DFT results

TiTa₂SiC₄ (P3m1) (P3m1 order with 40% unlike pairs) was studied in v2-sregTM, where its DOS near E_F (about ±0.4 eV) equals 0.395 states/eV per atom.